First-principles data

formula	case	theory	remark	Ru 3d5/2 binding energy (referenced to the Fermi level, calibrated to one measured line) [eV]	Ru 3d5/2 BE shift from the substrate signal [eV]
Ru(0001) with 1 ML of H in fcc sites	surface Ru atom (bonded to 2 H and 9 Ru; level with the adsorbate-free surface's top heavy atom; one of 3 alike) beside reacted ZrCp(NMe2)3 (turned into C11H24N3Zr (with H from the slab, with no bond to the surface)), adsorbed at a surface density of 0.99 × 10¹⁴ per cm²	RPBE ΔSCF on r2SCAN+rVV10 geometries	its lab check passed, but had no case like this; other products may be lower	279.73	-0.27